Simulation summary

crystal, space group, system, theory, remark, result
bare Cu(111) surface, -, "ordered monolayer of the thiol C11H24S (R-SH → RS* + ½ H2, R = undecyl), molecular coverage 3.64 nm⁻², 1 per periodic cell", optB88-vdW on rev-vdW-DF2 geometries, not checked against measurements; without the metal adatoms that real thiolates bind, "per-molecule reaction energy ΔEr (from the uncoated surface and gaseous reactant, ΔEr < 0 favorable) -2.34 eV"
cluster of 3 Rh atoms on TiN(111) where the next N layer is replaced in full by O, -, without surface reaction, RPBE, the same calculation in r2SCAN+rVV10 missed its lab check; rests on an intact structure that is metastable against reacting with the surface; an idealized termination, energy of the heaped or upright form less the flat-lying form -0.07 eV
borophosphosilicate glass with three B and two P to 14 Si (modelled as Si28B6P4O75), -, "one HCl molecule, at one cell's lowest site, centred 2.67 Å from the nearest atom of the undisturbed glass, closest contact H to O 1.48 Å", rev-vdW-DF2 on r2SCAN+rVV10 geometries, "not checked against measurements; the glass is a bond-switching model; for the intact gas, which may also react with the glass", energy of solution from the gas phase (negative if energetically favourable) -0.50 eV
amorphous indium gallium zinc oxide (In:Ga:Zn = 4:1:1 in atomic ratio) with interstitial hydrogen, -, "model 7 (174 atoms/cell), Fermi level at EC, reservoir ½H2", HSE06 (relaxed in HSE06), a learned potential made the glass; not checked against measurements; includes a lasting rearrangement of the glass, "defect formation energy at the lowest-energy site (q = -1, OH beside two trapped electrons) 0.31 eV"
amorphous In2O3, -, "O atom (neighbours In at 2.10 Å (which has 4 O), In at 2.12 Å (5 O), In at 2.21 Å (5 O); 2.67 Å from the defect) at an O vacancy holding one H (charge +1; as H on metal; the missing O was bonded to 3 In; nearest metals In at 2.2 Å, In at 2.2 Å, In at 2.3 Å, In at 3.8 Å and In at 3.8 Å)", r²SCAN, such values missed their lab check; a learned potential made the glass, ¹⁷O quadrupole coupling C_Q (eQV_zz/h) 5.17 MHz; EFG tensor asymmetry 0.28
CuAu-I ordered InGaAs2, -, "Y_Ga center, In and Ga in alternate (001) planes (the real alloy is mostly random), charge 0, atom: Ga with 4 As at 2.43 to 2.49 Å, 4.3 Å from the defect", HSE06 ΔSCF on r2SCAN geometries, "such values missed their lab check, which had only other elements; one k-point can split like atoms by about 0.3 eV", ΔBE(Ga 2p) vs. defect-free bulk -0.03 eV
zinc-blende SiGe, F-43m, "interstitial H next to interstitial O, an ordered alloy, charge 0, spin 1/2, about Cs symmetry, nucleus: Ge with 4 Si at 2.40 Å, 3.85 Å from the atom with the most spin", PBEsol on HSE06 geometries, this charge is never the stable one, net spin within the atom's Voronoi cell 0.044 electrons
surface reaction SiH(ads) → H(ads) + Si(ads) on W(110), -, -, RPBE//rev-vdW-DF2, not checked against measurements, ΔrE for separately adsorbed species -0.27 eV
"aqueous conversion of [Pb(NH2OH)2(H2O)3]²⁺ (roughly square pyramidal, singlet, ligand bound by 1 O on N and 1 amine N, protonated at O on N and amine N) to [Pb(NH2OH)2(H2O)2]²⁺ (seesaw, singlet, ligand bound by 1 O on N and 1 amine N, protonated at O on N and amine N)", -, "balanced by liquid water; ligand, in any protonation state: hydroxylamine", ωB97M-V/SMD//B3LYP-D4 with no outer waters, not checked against measurements, standard free energy change ΔG° at 25 °C -1.2 kJ mol⁻¹
O dangling bond (backed by two Hf) with F in place of the O near the interface of amorphous HfO2 on monolayer WSe2, -, "in the amorphous HfO2, 1.5 Å away from interface 1", HISS, one site in one model; not checked against measurements, passivation reaction energy (negative if exothermic) exchanging atoms with F2 molecules and O2 molecules (Fermi level at mid-gap of monolayer WSe2) -1.59 eV
amorphous SiO2 with an areal OH density of 4.1 groups/nm², -, "reaction O-SiH2I* + H2O → O-SiH2(OH)* + HI (co-reactant's ligand exchange; following O-H* + SiH2I2 → O-SiH2I* + HI; the grafted Si is bonded to one O of the surface), periodic surface cell, 1.45 nm²", transition-state theory on RPBE//r2SCAN+rVV10, r2SCAN+rVV10 missed its lab check on barriers; one patch of a glass that a learned potential made, log10 of the gas-surface reaction rate in s⁻¹ per free site at a reactant gas pressure of 1 Torr and 100 °C -6.4; log10 of the gas-surface reaction rate in s⁻¹ per free site at a reactant gas pressure of 1 Torr and 200 °C -4.9; log10 of the gas-surface reaction rate in s⁻¹ per free site at a reactant gas pressure of 1 Torr and 300 °C -3.9; log10 of the gas-surface reaction rate in s⁻¹ per free site at a reactant gas pressure of 1 Torr and 400 °C -3.2; log10 k_ads→TS (k in s⁻¹) at 100 °C 1.9; log10 k_ads→TS (k in s⁻¹) at 200 °C 3.8
reaction Ta(SiH3)Cl4(g) → TaCl4(g) + SiH3(g), -, -, PBE0-D3(BJ)//ωB97X-D3(BJ), not checked against measurements, dissociation energy at 0 K 1.89 eV
adsorbed MoO2Cl on Si-terminated Mo3Si(110), -, -, rev-vdW-DF2, this method missed its lab check, E_ads (negative if bound) -4.31 eV; formation energy w.r.t. Mo(s) + HCl(g) + H2O(g) + H2(g) -2.53 eV
hexagonal La2O3, P-3m1, "Zr on La's site next to interstitial O, charge -1, C3 but nearly C3v symmetry, local vibrational mode: the highest of 2, an asymmetric Zr-O-O stretch", PBEsol at r2SCAN's lattice, "its lab check passed, but had no case like this", harmonic vibrational wavenumber 712 cm⁻¹
the gas-phase dissociative ionization e⁻ + CrOBr3 → CrOBr2⁺ + Br + 2 e⁻, -, -, ωB97M-V//ωB97X-D3(BJ), not checked against measurements; spin-contaminated, thermochemical threshold at 0 K 11.69 eV
amorphous indium gallium zinc oxide (In:Ga:Zn = 1:1:2 in atomic ratio) with interstitial fluorine, -, "fluoride site at q = -1, bond lengths F–Zn 2.00 and 2.39 Å, F–In 2.49 Å, EF at the CBM, relative to ½F2", HISS, a learned potential made the glass; not checked against measurements; one site in one model, formation energy at charge -1 -3.60 eV
gas-phase dissociative ionization e⁻ + GaH(NEtMe) → Ga(NEtMe) + H⁺ + 2 e⁻, -, -, CCSD(T)//ωB97X-D3(BJ), not checked against measurements, thermochemical threshold at 0 K 14.89 eV
GaN (P63mc) with Ge on 6.25% of the Ga sites (2.7×10²¹ cm⁻³), -, "periodic array of neutral dopants, at the undoped r2SCAN lattice, no spin-orbit coupling", HSE06 on r2SCAN geometries, this method missed its lab check, calculated doped-minus-undoped band gap difference using the host-like band edges -0.394 eV
gas-phase ion-pair formation e⁻ + MoO2Cl(OiPr) → MoO2(OiPr)⁺ + Cl⁻ + e⁻, -, -, ωB97M-V//ωB97X-D3(BJ), not checked against measurements, thermochemical threshold at 0 K 9.14 eV
surface step SiHOC(CH3)(CHC(CH3)(O))* → SiOC(CH3)(CHC(CH3)(O))* + H* on the Ru(0001) surface, -, -, optB88-vdW//rev-vdW-DF2, the same calculation in rev-vdW-DF2 missed its lab check, reaction barrier measured from the adsorbed reactant 0.25 eV
an isolated pair of neutral He and Se atoms, -, lowest electronic state found, scalar-relativistic r2SCAN, -, HOMO eigenvalue at an interatomic distance of 0.7 Å -7.33 eV; HOMO eigenvalue at an interatomic distance of 0.8 Å -7.13 eV; HOMO eigenvalue at an interatomic distance of 0.9 Å -6.96 eV; HOMO eigenvalue at an interatomic distance of 1 Å -6.80 eV; HOMO eigenvalue at an interatomic distance of 1.1 Å -6.66 eV; HOMO eigenvalue at an interatomic distance of 1.2 Å -6.55 eV
the reaction CH3CHC(O)CCHCHC* + O* → CH3CC(O)CCHCHC* + OH* on Ir(111), -, -, rev-vdW-DF2, -, TS C···H distance (bond cleavage) 1.35 Å; transition-state H–O distance for the bond being formed 1.24 Å; magnitude of the TS imaginary frequency with the slab atoms held fixed 1265 cm⁻¹; net Bader charge on the adsorbate in the activated complex -1.18 e; ZPE correction to the forward barrier -0.14 eV
tetragonal (P42/nmc) ZrO2 co-doped with 6.25 at.% Gd and 6.25 at.% Ta (cation basis), -, "fully relaxed, single Zr28Gd2Ta2O64 SQS", GGA-PBEsol, the same calculation in r2SCAN+rVV10 missed its lab check, total energy difference with respect to the polar Pca2_1 polymorph 14.9 meV per formula unit
substitutional C impurity at a lattice site 4.5 Å beneath the (0001) surface of Ti, -, off-site relaxation of C, rev-vdW-DF2, "magnetic, but relaxed without spin; metastable, as a structure with a displaced host atom lies over 1 eV lower", vertical offset of C above the highest atoms of the clean substrate -5.60 Å; off-center displacement of C 1.94 Å; C–Ti nearest-neighbour distance 2.05 Å; Bader charge on C -1.80 e; maximal displacement magnitude among host atoms 0.14 Å
vacuum-separated HfO2 (100) slab containing 6 cation planes and constructed from the antipolar orthorhombic structure (space group Pbca), -, "3 adsorbed H2O per face per 26 Å² surface unit cell, indices based on a 10.0 × 5.2 × 5.0 Å unit cell", r2SCAN+rVV10, not checked against measurements, average bond distance in metal layer 1 counting inward from the surface (mean of top and bottom) 2.122 Å; average bond distance in metal layer 2 counting inward from the surface (mean of top and bottom) 2.132 Å; average bond distance in metal layer 3 counting inward from the surface (mean of top and bottom) 2.132 Å
beta-silicon carbide, -, B_C center, r²SCAN, -, "nearest-neighbour B–Si distance, charge state 0 1.92 Å; B dopant offset from the lattice site at q = 0 0.05 Å"
amorphous InGaZnO4, -, "Ga atom (bonded to 4 O; 2.40 Å from the defect) at interstitial H (charge -1; as a hydroxyl; nearest metals Ga at 2.4 Å, Ga at 2.4 Å, Zn at 2.6 Å, Zn at 3.1 Å and Zn at 3.1 Å)", HSE06 on r2SCAN geometries, "such values missed their lab check; a learned potential made the glass; metals trap two of the electrons, and in HSE06 such forms are almost never as stable as charge +1; includes a lasting rearrangement of the glass", ⁷¹Ga C_Q 20.5 MHz
bimolecular gas-phase exchange Zn(C2H5)2 + Si2H6 → ZnH(C2H5) + CH3CH2SiH2SiH3, -, -, r2SCAN-D4//ωB97X-D3(BJ), not checked against measurements, activation enthalpy at 298 K relative to the separated reactants on the singlet surface 108.8 kJ mol⁻¹
diamond cubic Si, Fd-3m, "In on Si's site, in its lowest form at each charge", DD-r2SCAN, -, "relaxation volume of the defect with charge 0 11.7 Å^3; strain derivative of the formation energy in charge state 0 under tensile biaxial strain in the (001) plane -92 meV/%; strain derivative of the defect formation energy for uniaxial stress along [110] (tensile strain positive), charge state 0, minimum over defect orientations -69 meV/%; dE_f/dε for uniaxial stress ∥ [110] (ε > 0 in tension, q = 0, max. over orientations) -17 meV/%"
Hf0.5Zr0.5O2 (polar orthorhombic Pca2₁) doped with Sc on 6.25% of the cation sublattice and charge-balanced by vacancies on 1.56% of O sites, -, "film orientation (111), +2% biaxial strain, single quasi-random Hf15Zr15Sc2O63 supercell, lowest unconstrained path located for switching 32 formula units", r²SCAN, not checked against measurements; the path passes a structure below both polar states, energy barrier for polarization reversal 21.8 meV per formula unit
"near-interface O vacancy with added NH, for a-SiO2 on a-InGaZnO4", -, "in the amorphous InGaZnO4, 3.3 Å away from interface 1", HISS, one site in one model; a metastable level in HSE06; the glass itself may hold the carrier; the passivant doesn't stay bonded at the defect; includes a wider rearrangement of the stack; an unsure charge correction; the same calculation in HSE06 missed its lab check, "E(+2/+1) − EV, with EV of amorphous InGaZnO4 3.26 eV"
substitutional fluorine impurity (F_O) in an amorphous oxide of In and Ga in the atomic ratio 3:1, -, "average over sites, Fermi energy at the conduction band bottom, with respect to ½F2 and ½O2", HSE, a learned potential made the glass; not checked against measurements; some sites trap no further electrons, formation energy at charge +1 -1.11 eV